Relaxed structures from a DFT study of the In vacancy at the In core of the perfect 60° dislocation in InP (F-43m)

They can include metastable forms and reference structures, such as a clean host or a free molecule. Learned potentials proposed many of the starting structures, and made any amorphous part.

The defect in the dipole's cell (In287P288, charge -3), relaxed in r2SCAN:
575
Lattice="19.6787 -20.5315 -0.9592 23.5939 20.5315 0.4259 0 0 16.707" pbc="T T T"
P 25.859 -0.423 -0.281
P 23.944 -3.829 -0.062
In 19.059 -2.971 -0.066
In 28.246 0.477 -0.147
P 16.716 -3.88 0.038
In 26.359 -2.954 -0.04
P 21.718 -7.248 0.122
P 29.081 -7.187 0.138
In 24.126 -6.388 0.091
P 31.531 -3.573 0.122
P 21.502 -17.535 0.208
In 23.964 -16.658 0.2
P 24.133 -14.091 0.221
In 26.583 -13.255 0.227
P 26.639 -10.669 0.19
In 21.78 -9.808 0.197
In 29.076 -9.795 0.217
In 16.909 -6.417 0.204
In 31.501 -6.208 0.203
P 11.424 -0.633 0.237
In 16.789 -16.678 0.269
P 16.944 -14.123 0.333
In 19.341 -13.238 0.259
P 19.379 -10.681 0.258
In 14.615 -9.851 0.392
P 14.552 -7.321 0.404
In 34.116 -2.926 0.417
P 12.238 -10.722 0.527
In 12.064 -3.084 0.451
In 9.826 -6.617 0.638
P 42.117 -0.463 0.586
P 34.921 -0.418 0.649
In 37.432 0.449 0.605
P 7.412 -7.333 0.763
P 9.805 -4.129 0.797
P 37.978 2.967 0.766
In 33.297 4.038 0.828
In 5.354 -2.932 0.926
P 31.139 2.806 0.949
In 35.832 7.288 0.875
P 33.422 6.551 0.981
P 6.034 -0.447 1.138
In 1.299 0.465 1.105
In 31.014 10.681 1.103
In 8.568 0.385 1.16
P 9.212 2.897 1.192
In 28.675 7.336 1.19
P 28.621 9.866 1.211
In 11.8 3.607 1.281
P 11.776 6.253 1.257
P 26.318 6.418 1.303
In 14.191 7.21 1.324
P 14.208 9.825 1.26
P 21.489 9.811 1.341
In 16.642 10.677 1.326
In 23.887 10.689 1.305
P 23.952 13.248 1.342
P 16.721 13.262 1.328
In 26.346 14.147 1.293
In 26.484 3.863 1.354
P 19.122 6.388 1.386
In 21.527 7.247 1.371
In 19.166 14.096 1.366
P 19.394 16.661 1.436
P 26.544 16.698 1.39
In 21.849 17.545 1.435
P 14.931 -0.555 1.475
P 16.87 2.954 1.45
P 24.128 2.958 1.481
In 19.279 3.822 1.481
In 17.276 0.405 1.638
P 22.186 -0.455 1.738
In 24.564 0.422 1.745
P 29.822 -0.153 1.825
P 20.287 -3.845 2.041
In 22.674 -2.983 2.003
P 27.697 -3.766 2.066
In 15.504 -3.005 2.108
In 30.095 -2.684 2.117
P 25.381 -7.231 2.189
In 20.492 -6.395 2.203
In 27.806 -6.338 2.206
P 17.917 -17.572 2.346
In 20.339 -16.661 2.301
P 20.517 -14.101 2.342
In 22.937 -13.229 2.309
P 22.991 -10.662 2.286
P 30.276 -10.722 2.318
In 18.187 -9.821 2.349
In 25.416 -9.804 2.271
P 18.111 -7.274 2.292
P 32.722 -7.16 2.309
In 15.793 -13.235 2.43
P 15.803 -10.696 2.469
In 13.358 -6.485 2.506
In 35.191 -6.38 2.452
P 13.224 -3.964 2.516
P 35.369 -3.797 2.503
In 11.038 -9.924 2.631
In 37.882 -2.997 2.564
P 11.013 -7.413 2.706
P 38.514 -0.477 2.697
In 40.978 0.429 2.676
In 34.285 0.808 2.737
In 6.286 -6.441 2.869
In 8.777 -3.173 2.915
In 36.903 3.931 2.856
P 6.375 -3.907 2.995
P 34.456 3.274 2.965
In 30.007 3.837 2.984
P 36.996 6.456 2.955
In 32.224 7.34 3.083
P 2.437 -0.429 3.186
In 4.908 0.463 3.221
P 5.47 2.993 3.246
P 29.885 6.403 3.206
P 32.212 9.86 3.169
P 9.528 -0.733 3.28
In 7.987 3.794 3.275
P 8.103 6.381 3.28
In 10.572 7.19 3.332
In 27.449 10.72 3.307
In 13.005 10.752 3.333
In 13.567 0.26 3.44
P 13.147 2.839 3.393
P 27.675 2.973 3.433
P 15.457 6.366 3.429
In 25.124 7.271 3.391
P 17.863 9.811 3.42
P 25.071 9.826 3.386
In 20.283 10.665 3.431
P 20.363 13.232 3.449
P 27.483 13.26 3.37
In 22.779 14.112 3.438
In 15.565 3.779 3.507
In 22.917 3.836 3.549
P 22.741 6.394 3.463
In 17.879 7.233 3.465
P 23.008 16.67 3.514
In 25.428 17.587 3.49
P 20.531 2.967 3.588
In 28.213 0.442 3.664
P 18.556 -0.455 3.77
P 25.836 -0.451 3.848
In 20.934 0.425 3.788
P 23.937 -3.84 4.116
In 19.058 -2.972 4.109
In 26.353 -2.975 4.112
P 16.715 -3.879 4.215
P 21.714 -7.253 4.298
P 29.085 -7.183 4.31
In 24.123 -6.398 4.264
P 31.545 -3.563 4.255
P 21.503 -17.535 4.382
In 16.777 -16.68 4.435
In 23.964 -16.658 4.375
P 24.133 -14.091 4.396
In 26.583 -13.255 4.402
In 19.337 -13.241 4.434
P 19.376 -10.684 4.433
P 26.64 -10.669 4.365
In 21.777 -9.812 4.373
In 29.077 -9.792 4.391
In 16.909 -6.416 4.38
In 31.507 -6.201 4.369
P 11.425 -0.637 4.414
P 16.938 -14.125 4.507
In 14.618 -9.847 4.57
P 14.552 -7.318 4.581
In 12.063 -3.088 4.626
In 34.127 -2.899 4.571
P 12.24 -10.711 4.707
In 9.824 -6.622 4.812
P 42.121 -0.465 4.751
In 37.412 0.446 4.797
P 7.41 -7.342 4.936
P 34.882 -0.383 4.851
P 37.962 2.965 4.93
P 9.804 -4.134 4.973
In 5.355 -2.932 5.102
In 35.842 7.303 5.064
P 31.061 3.165 5.226
In 33.394 4.071 5.157
P 33.427 6.579 5.169
P 6.035 -0.447 5.314
In 8.569 0.386 5.336
In 1.301 0.464 5.275
In 28.689 7.287 5.289
In 31.012 10.671 5.27
P 9.213 2.897 5.368
P 11.776 6.254 5.434
P 14.208 9.825 5.437
P 28.629 9.828 5.361
In 11.801 3.607 5.458
In 26.488 3.855 5.501
P 26.324 6.406 5.469
In 14.192 7.21 5.501
In 21.527 7.247 5.548
P 21.488 9.811 5.518
In 16.643 10.676 5.502
In 23.886 10.688 5.479
P 23.951 13.247 5.519
P 16.721 13.262 5.502
In 19.166 14.095 5.539
In 26.345 14.149 5.47
P 16.871 2.954 5.628
P 24.132 2.959 5.647
P 19.122 6.388 5.563
P 19.395 16.66 5.603
P 26.544 16.698 5.567
In 21.851 17.544 5.609
P 14.932 -0.553 5.652
In 19.279 3.822 5.657
In 17.277 0.405 5.816
P 22.192 -0.454 5.906
P 29.308 -0.434 5.929
In 24.571 0.426 5.886
P 20.286 -3.845 6.217
P 27.679 -3.8 6.242
In 22.671 -2.983 6.177
In 31.378 0.873 6.249
In 15.505 -3.003 6.285
In 30.131 -2.888 6.308
In 25.413 -9.814 6.447
P 25.373 -7.242 6.366
In 20.492 -6.395 6.379
In 27.798 -6.37 6.383
P 17.913 -17.569 6.512
In 20.338 -16.662 6.473
P 20.516 -14.103 6.516
In 22.936 -13.232 6.485
P 22.988 -10.666 6.463
P 30.277 -10.72 6.493
In 18.189 -9.819 6.526
P 18.111 -7.273 6.469
P 32.724 -7.156 6.481
In 15.799 -13.232 6.609
P 15.805 -10.693 6.646
In 35.192 -6.373 6.624
In 13.362 -6.479 6.683
P 13.225 -3.959 6.694
P 35.373 -3.788 6.662
In 37.888 -3.001 6.735
In 11.045 -9.909 6.812
In 40.992 0.431 6.841
P 11.016 -7.402 6.884
P 38.535 -0.485 6.857
In 6.286 -6.445 7.042
In 33.995 0.701 7.044
In 36.938 3.928 7.047
In 8.777 -3.174 7.09
P 37.006 6.455 7.136
P 6.375 -3.91 7.17
P 34.55 3.173 7.192
In 29.905 4.043 7.327
In 32.25 7.376 7.278
P 32.216 9.889 7.349
P 2.435 -0.427 7.361
In 4.907 0.464 7.396
P 5.47 2.994 7.421
P 29.864 6.553 7.409
P 9.529 -0.733 7.456
In 7.987 3.795 7.451
P 8.103 6.382 7.455
In 10.572 7.192 7.508
In 27.457 10.701 7.461
In 13.006 10.754 7.509
P 27.486 13.246 7.537
In 13.568 0.262 7.618
P 13.149 2.841 7.57
P 27.64 3.003 7.631
P 15.457 6.367 7.606
P 22.747 6.391 7.637
In 17.88 7.233 7.642
In 25.13 7.268 7.561
P 17.863 9.811 7.596
P 25.074 9.822 7.558
In 20.283 10.666 7.607
P 20.361 13.234 7.625
In 22.778 14.112 7.614
In 15.568 3.78 7.685
In 22.921 3.834 7.723
P 23.006 16.67 7.69
In 25.426 17.588 7.666
P 20.535 2.967 7.763
P 18.562 -0.453 7.946
P 25.761 -0.472 8.035
In 20.942 0.424 7.961
In 28.083 0.49 7.976
P 23.932 -3.845 8.291
In 19.059 -2.971 8.287
In 26.35 -2.991 8.296
In 24.12 -6.403 8.442
P 16.716 -3.878 8.392
P 26.641 -10.67 8.543
In 21.778 -9.813 8.55
P 21.711 -7.254 8.475
P 29.088 -7.187 8.491
P 31.572 -3.567 8.46
P 21.504 -17.534 8.555
In 16.799 -16.679 8.618
In 23.964 -16.658 8.551
P 24.134 -14.091 8.573
In 26.584 -13.256 8.58
In 19.342 -13.239 8.612
P 19.377 -10.683 8.61
In 29.079 -9.797 8.57
In 16.911 -6.415 8.557
In 31.517 -6.216 8.551
P 11.425 -0.633 8.591
P 16.946 -14.124 8.685
In 14.621 -9.845 8.747
P 14.554 -7.316 8.758
In 12.065 -3.084 8.804
In 34.189 -2.896 8.763
P 12.243 -10.709 8.884
P 42.121 -0.462 8.925
In 9.826 -6.615 8.991
P 35.014 -0.42 9.04
In 37.464 0.439 8.966
P 7.411 -7.33 9.115
P 37.997 2.961 9.116
P 9.805 -4.128 9.151
In 35.85 7.305 9.241
In 5.353 -2.932 9.276
In 33.43 4.072 9.299
P 31.073 3.197 9.421
P 33.434 6.58 9.352
P 6.031 -0.447 9.49
In 8.567 0.386 9.511
In 1.302 0.465 9.452
P 9.211 2.897 9.545
In 28.661 7.347 9.515
In 31.014 10.685 9.455
In 11.8 3.608 9.634
P 11.775 6.255 9.61
P 14.208 9.827 9.613
P 28.619 9.874 9.552
In 26.347 14.143 9.638
In 26.46 3.869 9.721
P 19.125 6.388 9.739
P 26.314 6.418 9.655
In 14.192 7.211 9.677
In 21.531 7.246 9.724
P 21.491 9.811 9.694
In 16.642 10.679 9.677
In 23.89 10.686 9.654
P 23.952 13.246 9.693
P 16.721 13.264 9.675
In 19.166 14.097 9.717
P 26.543 16.695 9.74
P 14.937 -0.55 9.829
P 16.876 2.955 9.805
P 24.116 2.956 9.834
In 19.286 3.821 9.836
P 19.395 16.662 9.78
In 21.85 17.547 9.784
In 17.284 0.407 9.994
P 22.177 -0.459 10.093
P 29.312 -0.408 10.123
In 24.548 0.425 10.098
P 20.285 -3.846 10.395
P 27.674 -3.797 10.425
In 22.671 -2.987 10.357
In 31.42 0.868 10.364
P 25.374 -7.24 10.543
In 15.507 -3 10.463
In 30.121 -2.885 10.488
P 22.99 -10.664 10.64
In 25.415 -9.813 10.625
P 18.112 -7.273 10.646
In 20.492 -6.396 10.557
In 27.8 -6.37 10.563
P 17.932 -17.57 10.694
In 20.35 -16.66 10.652
P 20.521 -14.101 10.694
In 22.939 -13.23 10.662
P 30.277 -10.722 10.673
In 18.19 -9.819 10.703
P 32.726 -7.16 10.666
In 15.802 -13.232 10.785
P 15.808 -10.693 10.823
In 35.198 -6.385 10.806
In 13.364 -6.476 10.86
P 13.227 -3.957 10.871
P 35.39 -3.807 10.859
In 37.899 -2.998 10.919
In 11.047 -9.906 10.99
P 38.562 -0.487 11.044
In 41.006 0.43 11.027
P 11.017 -7.399 11.061
In 6.285 -6.436 11.22
In 34.041 0.681 11.159
In 36.94 3.923 11.219
P 6.374 -3.902 11.347
In 8.777 -3.17 11.268
P 37.011 6.451 11.312
P 34.552 3.166 11.351
P 2.432 -0.428 11.539
In 29.915 4.046 11.545
In 32.252 7.377 11.461
P 32.218 9.891 11.527
P 9.529 -0.73 11.633
In 4.905 0.463 11.574
P 5.468 2.993 11.598
In 7.985 3.794 11.628
P 8.103 6.381 11.633
P 29.863 6.56 11.593
P 13.149 2.842 11.746
In 10.572 7.19 11.685
P 25.071 9.826 11.739
In 27.445 10.726 11.654
In 13.006 10.75 11.688
P 27.482 13.265 11.719
In 13.569 0.263 11.793
P 27.645 3.01 11.822
P 15.459 6.368 11.782
P 22.743 6.392 11.818
In 17.881 7.235 11.817
In 25.123 7.272 11.753
P 17.864 9.813 11.772
In 20.285 10.667 11.783
P 20.362 13.235 11.802
In 22.779 14.114 11.79
In 25.426 17.586 11.841
P 20.537 2.968 11.946
In 15.568 3.781 11.86
In 22.923 3.835 11.92
P 23.004 16.673 11.867
P 18.565 -0.451 12.128
P 25.783 -0.46 12.223
In 20.946 0.426 12.155
In 28.111 0.508 12.209
P 23.935 -3.84 12.471
In 19.06 -2.969 12.465
In 26.353 -2.982 12.487
In 24.122 -6.398 12.621
P 16.717 -3.876 12.569
P 31.568 -3.562 12.634
P 21.504 -17.535 12.738
In 23.964 -16.659 12.73
P 26.641 -10.669 12.721
In 21.78 -9.811 12.727
In 29.078 -9.795 12.748
P 21.714 -7.251 12.652
P 29.087 -7.185 12.67
In 16.912 -6.413 12.734
In 31.514 -6.211 12.732
In 16.806 -16.678 12.79
P 24.134 -14.091 12.751
In 26.583 -13.255 12.758
In 19.344 -13.238 12.788
P 19.379 -10.681 12.788
P 11.425 -0.631 12.766
P 16.95 -14.123 12.862
In 14.623 -9.844 12.923
P 14.555 -7.315 12.935
In 34.183 -2.889 12.938
In 12.065 -3.082 12.981
P 12.246 -10.708 13.06
P 42.122 -0.462 13.117
In 37.455 0.439 13.133
In 9.826 -6.614 13.168
P 35.001 -0.415 13.203
P 7.411 -7.326 13.29
P 9.805 -4.126 13.327
P 38.008 2.958 13.287
In 35.848 7.305 13.413
In 5.353 -2.931 13.456
In 33.427 4.058 13.46
P 33.437 6.573 13.528
In 1.302 0.464 13.634
P 31.068 3.22 13.63
In 31.012 10.69 13.63
P 6.032 -0.446 13.668
In 8.568 0.386 13.69
P 9.211 2.898 13.722
In 28.657 7.351 13.699
P 28.618 9.879 13.729
In 11.8 3.607 13.81
P 11.776 6.254 13.787
P 26.315 6.414 13.837
P 14.209 9.825 13.791
In 23.887 10.691 13.834
In 26.346 14.148 13.824
In 26.493 3.863 13.94
P 19.123 6.389 13.916
In 14.192 7.21 13.854
In 21.528 7.248 13.904
P 21.489 9.813 13.871
In 16.644 10.676 13.857
P 16.722 13.261 13.86
P 23.951 13.25 13.871
In 19.167 14.097 13.895
P 26.543 16.699 13.92
P 14.933 -0.552 14.005
P 16.872 2.956 13.981
P 24.137 2.962 14.02
In 19.281 3.823 14.013
P 19.394 16.661 13.967
In 21.85 17.546 13.966
In 17.278 0.407 14.171
P 22.209 -0.446 14.279
In 24.594 0.434 14.306
P 29.312 -0.389 14.356
In 22.675 -2.977 14.537
P 20.29 -3.841 14.572
P 27.683 -3.785 14.607
In 15.507 -3.001 14.639
P 25.376 -7.236 14.721
In 20.495 -6.391 14.735
In 27.799 -6.358 14.74
In 30.132 -2.857 14.669
In 31.371 0.94 14.723
In 20.341 -16.661 14.833
In 22.938 -13.23 14.84
P 22.99 -10.663 14.817
P 30.276 -10.721 14.85
In 25.415 -9.809 14.802
P 18.115 -7.269 14.823
P 32.722 -7.158 14.845
P 17.919 -17.569 14.879
P 20.518 -14.101 14.872
In 18.192 -9.816 14.88
In 15.806 -13.227 14.96
P 15.81 -10.689 15
In 13.365 -6.476 15.037
In 35.191 -6.378 14.985
P 13.227 -3.956 15.047
P 35.371 -3.796 15.046
In 37.884 -3.001 15.101
In 11.05 -9.904 15.164
P 11.019 -7.397 15.238
P 38.534 -0.485 15.228
In 40.99 0.431 15.211
In 34.018 0.71 15.294
In 6.286 -6.441 15.4
In 8.777 -3.172 15.445
In 36.955 3.935 15.381
P 6.375 -3.906 15.525
P 34.581 3.174 15.508
P 37.016 6.459 15.483
In 32.246 7.39 15.628
P 2.434 -0.427 15.72
P 32.22 9.903 15.7
P 9.528 -0.732 15.81
In 4.906 0.463 15.753
P 5.469 2.993 15.777
In 7.986 3.795 15.806
In 29.981 4.075 15.817
P 8.103 6.381 15.811
P 29.861 6.585 15.775
In 27.45 10.716 15.839
P 13.147 2.841 15.923
In 10.572 7.19 15.863
In 25.126 7.277 15.93
P 25.07 9.83 15.916
In 13.005 10.753 15.864
P 27.484 13.257 15.899
In 13.567 0.262 15.97
P 27.7 2.987 16.008
In 15.565 3.78 16.037
P 15.457 6.367 15.959
P 22.744 6.393 15.994
In 17.879 7.233 15.995
P 17.863 9.811 15.951
In 20.283 10.667 15.961
P 20.362 13.234 15.981
In 22.778 14.113 15.969
P 23.006 16.671 16.046
In 25.427 17.588 16.021
P 20.533 2.968 16.12
In 22.919 3.835 16.092
P 18.56 -0.454 16.301
In 20.939 0.426 16.323
